Computed values

According to r²SCAN, Zr4InB2Se in P-6m2 (using the Zr4InC2Se cell parameters) has a bulk resistivity at room temperature of 41.5 μΩ·cm.